Simulation summary

Formula	Space group	System	Theory	Remark	Result	experiment
V2W(10-10) surface	P6_3/mmc, no. 194	8.5 Å thick film	HSE06 hybrid DFT	-	work function φ 4.53 eV	-
TaSe3	P21/m	Pd substituting for Ta (site 2 of 2), 1 in 8	HSE06 hybrid DFT	doubtful: it includes the strain energy of another functional's geometry	substitution energy E_sub 3.47 eV	-
La2Cu3Al(10-10) surface	P6_3/mmc, no. 194	14.4 Å thick film	HSE06 hybrid DFT	doubtful: it includes the strain energy of another functional's geometry	surface energy 0.95 J/m2	-
LiNbO3-type ZnSnO3	R3c	Nb substituting for Sn, 25% Nb	r2SCAN meta-GGA	doubtful: the moment doesn't fit the electron count, so bands are partly filled on this k-mesh	net μ_spin per cell 0.875 μ_B; maximum site-projected spin moment 0.431 μ_B	-
Ba2Mg3Zn	R-3m	neutral O interstitial, 24-atom cell	r2SCAN meta-GGA	-	average DOS within approximately ±0.4 eV of the Fermi level 0.772 states/eV per atom	-
Al3N2P	Cm, no. 8	neutral nitrogen vacancy (VN) (site 1 of 4), supercell size: 36 atoms	HSE06 hybrid DFT	doubtful: the run may have ended in a false, metastable or unconverged electronic or spin state	calculated E_LUMO − E_HOMO 0.000 eV; net μ_spin per cell 0.000 μ_B; maximum site-projected spin moment 0.000 μ_B	-
Hf2Mo3Si4	P21/c	(010) surface, 6.7 Å film	r2SCAN meta-GGA	-	surface energy 2.38 J/m2	-
FeCo6Ga5	Cmmm	(010) surface, 18.1 Å film	HSE06 hybrid DFT	doubtful: it includes the strain energy of another functional's geometry	surface energy 1.01 J/m2	-
CaSe2O5(001) surface	C2/c, no. 15	8.0 Å thick film	r2SCAN meta-GGA	-	calculated VBM–CBM gap 4.10 eV	-
Ag2AsSe3(100) surface	Imm2, no. 44	9.1 Å thick film	DFT-LDA	doubtful: it includes the strain energy of another functional's geometry	surface energy 0.29 J/m2	-
IrNi2AgO6	R3	-	DFT (PBEsol)	doubtful	single-crystal elastic constant C44 21.72 GPa; Voigt-Reuss-Hill Poisson ratio ν_VRH 0.395	-
Mn3Ge(10-11) surface	P6_3/mmc, no. 194	6.0 Å thick film	HSE06 hybrid DFT	-	magnetic moment per atom 2.76 μB per atom	-
ordered Sb2Se1.5Te1.5	-	silicon substitutional on antimony (SiSb) (site 2 of 4) in a sheet, 1 out of 8	DFT (PBEsol)	doubtful	work function φ 4.87 eV	-
La2IrIn8	Cmmm, no. 65	hafnium substitutional on lanthanum (HfLa), 1 out of 6	r2SCAN+SOC	doubtful: it includes the strain energy of another functional's geometry	substitution energy E_sub 2.07 eV	-
LaAuAs	P6_3/mmc, no. 194	-	DFT (PBEsol)	-	average DOS within approximately ±0.2 eV of the Fermi level 0.869 states/eV per atom; Hill-averaged shear modulus GH 41.93 GPa; VRH-averaged elastic modulus E 109.4 GPa; single-crystal elastic constant C11 171.5 GPa; single-crystal elastic constant C12 82.63 GPa; single-crystal elastic constant C13 64.24 GPa	-
Cs2AgAs	Cmcm, no. 63	neutral cesium self-interstitial (Cs_i), 32-atom supercell, referenced to the pure elements	SevenNet-0 (machine-learned potential)	-	energy of formation 1.49 eV	-
SnS2	R-3m, no. 166	tellurium substitutional on tin (TeSn) (site 2 of 2), 1 out of 12	HSE06 hybrid DFT	-	calculated widest DOS gap near the Fermi level EF 1.216 eV; calculated E_LUMO − E_HOMO 1.216 eV	undoped SnS2 (P-3m1): band gap 2.28 eV (single crystal, 300 K, indirect, XPS and IPES)
Hf2ZnC	P63/mmc	(10-10) surface, 11.2 Å film	HSE06 hybrid DFT	doubtful: it includes the strain energy of another functional's geometry	surface energy 2.22 J/m2	-
Ag6Al	C2/m, no. 12	-	r2SCAN meta-GGA	-	average DOS within approximately ±0.4 eV of the Fermi level 0.260 states/eV per atom	-
CdBr2	-	thallium substitutional on cadmium (TlCd) in a sheet, 1 out of 12	DFT (PBEsol)	-	net μ_spin per cell 1 μ_B; maximum site-projected spin moment 0.276 μ_B	-
MgPt8	I4/mmm, no. 139	copper substitutional on platinum (CuPt) (next to 1 Mg and 11 Pt), 1 out of 24	DFT (PBEsol)	-	substitution energy E_sub 0.10 eV	-
In2GaAlAs4	P3m1, no. 156	neutral indium on the gallium site (InGa), 32-atom supercell, referenced to the pure elements	r2SCAN meta-GGA	doubtful: it includes the strain energy of another functional's geometry	energy of formation 0.05 eV	-
Ti3Ni4Ge4	Immm	-	r2SCAN meta-GGA	-	ΔHf -0.61 eV/atom	-
GaAlSe3	Cmc21	-	TM	doubtful: it includes the strain energy of another functional's geometry	ΔHf -0.72 eV/atom	-
MnRuIrGe	F-43m	-	r2SCAN meta-GGA	-	average volume per atom 13.6 A^3/atom	-
NiCu8(001) surface	I4/mmm, no. 139	5.3 Å thick film	HSE06 hybrid DFT	-	work function φ 4.46 eV	-
Ba4Ge2O	P21/m	Al substituting for Ge (site 1 of 2), 1 in 8	r2SCAN+SOC	-	average DOS within approximately ±0.4 eV of the Fermi level 0.385 states/eV per atom	-
La3RuIn	-	(10-10) film, about 13 Å thick (on the ordered crystal's own axes), with Sc for the outermost La	DFT (PBEsol)	-	average DOS within approximately ±0.2 eV of the Fermi level 0.858 states/eV per atom	-
Sn3CuO4	-	phosphorus substitutional on oxygen (PO) (next to 4 Sn) in a sheet, 1 out of 16	r2SCAN meta-GGA	-	average DOS within approximately ±0.4 eV of the Fermi level 0.324 states/eV per atom	-
AgZn5Ga4	R-3m, no. 166	-	DFT (PBEsol)	doubtful	average DOS within approximately ±0.4 eV of the Fermi level 0.271 states/eV per atom	-
Y5Cu4Ga(110) surface	P4/mmm, no. 123	9.7 Å thick film	HSE12s	-	calculated VBM–CBM gap 0.00 eV	-
In3GaSbAs3	Pm, no. 6	-	PET-MAD-S 1.6 (machine-learned potential)	-	speed of sound (shear waves, polycrystal) 1.918 km/s; θD from elastic constants 204.0 K	-